First-principles data

According to isotropic Eliashberg theory in PBEsol, BeCo₂YSi in P4/mmm has a superconducting Tc within the isotropic approximation to Eliashberg theory of 0.0 K. According to HSE, ZrMg₃N₃F in Pm-3m has a calculated Eg^dir of 2.66 eV. According to HSE, CuLi₃S₂ in P-4m2 has a volume per atom of 14.8 Å³ per atom. According to GGA-PBE, InYBaTe₃ in Imm2 has a calculated band gap of 0.71 eV. According to r²SCAN+rVV10, Hf₂N₂Cl in P-3m1 has a total magnetic moment per atom of 0.00 Bohr magnetons per atom. According to HSE, orthorhombic distrontium germanide in Pnma has a calculated band gap of 0.79 eV. At the r²SCAN+rVV10 level, Be₂LiF₅ in P2₁ shows a total magnetic moment per atom of 0.00 Bohr magnetons per atom. According to r²SCAN, YFe2SiC in Cmcm (no spin) has a density of 6.18 g/cm^3, a cohesive energy (E_coh) of 5.52 eV/atom and a N(EF) of 0.656 per eV per atom. According to HSE, IrPS in Pmn21 has a calculated Eg^dir of 2.44 eV. At the r²SCAN+rVV10 level, vacancy-ordered double perovskite HfRb₂Br₆ in Fm-3m shows a me* of 1.65 m_0. At the r²SCAN level, cubic strontium stannate in Pm-3m shows an optical dielectric constant calculated with r2SCAN of 3.86. According to r²SCAN, Zr3CN2 in I4/mmm has a total magnetic moment per atom of 0.00 Bohr magnetons per atom. At the phonons at Γ and the response to a field (r²SCAN+rVV10) level, CdLi₂GeTe₄ in I-42m shows a relative permittivity εr (static, AMSET input) of 9.6 and an effective phonon energy for polar optical scattering of 19 meV. According to HSE, Al₂SrTe₄ in I422 has a calculated band gap of 2.15 eV. According to r²SCAN, with a core hole, Be₄Rh₂SrP₂ in P4/mmm (element: Rh) has a site-averaged rhodium 3d5/2 XPS binding energy calculated with a core hole of 307.48 eV and a span of 3d5/2 XPS binding energies over all rhodium sites of 0.77 eV. At the r²SCAN+rVV10 level, Ga₂I₃ in R-3 shows a density of 4.10 g/cm^3 and a cohesive energy (E_coh) of 2.48 eV/atom. At the r²SCAN level, YSc2S3 in P63/mmc shows a total magnetic moment per atom of 0.00 Bohr magnetons per atom. According to HSE, TaICl₆ in C2 has a calculated Eg^dir of 3.00 eV. According to r²SCAN+rVV10, Sc₂CuRbSe₄ in Cmcm has a total magnetic moment per atom of 0.00 Bohr magnetons per atom. According to G0W0 with spin-orbit coupling, TiGeO₄ in I-4 has a calculated band gap of 7.33 eV. At the r²SCAN+rVV10 level, lead bromide iodide in P2₁/m shows a calculated band gap of 2.53 eV. At the r²SCAN+rVV10 level, scandium carbodiimide in C2/m shows a bulk modulus (K) of 72 GPa, a shear elastic modulus of 24 GPa and a Young's modulus of 66 GPa. At the r²SCAN level, monoclinic AlGaO₃ shows a total (electronic + ionic) dielectric constant of 9.6. At the r²SCAN, static, by perturbation theory level, potassium pentafluorotellurate in Cm shows a powder-averaged static SHG coefficient of 0.38 pm/V and a largest static nonlinear optical coefficient d for parallel polarisations of 0.63 pm/V. At the r²SCAN level, La2WO6 in P2/c shows a density of 7.20 g/cm^3, an energy relative to the most stable decomposition products of 19 meV/atom and a cohesive energy (E_coh) of 6.91 eV/atom. According to r²SCAN+D4, Li₆NCl₃ in Fm-3m has a total magnetic moment per atom of 0.00 Bohr magnetons per atom. At the HSE level, fergusonite lutetium tantalate in C2/c shows a calculated band gap of 5.74 eV. According to r²SCAN, Sn₇HfBa₈O₂₄ in I4/mmm has a m*_DOS,e of 0.26 m_0, a minimum directional electron effective mass of 0.26 m_0, an electron effective mass in the heaviest direction of 0.27 m_0, a CB to CB+1 separation ΔE at the CBM k-point of 2.93 eV, a valence-band DOS effective mass of 6.51 m_0 and a hole effective mass in the lightest direction of 1.95 m_0. At the r²SCAN+rVV10 level, AlLuN₂ in P3m1 shows a formation energy of -1.64 eV/atom. According to r²SCAN+rVV10, LiBeB4N5 in Cmcm has a formation energy of -1.28 eV/atom. According to r²SCAN+rVV10, AlAuLi₂P₂ in Ibam has a volume per atom of 16.6 Å³ per atom. According to r²SCAN, from the optical spectrum, CuSe in P4/nmm (wavelength: 633, thickness: 10) has a ħω_p (Drude) of 4.57 eV.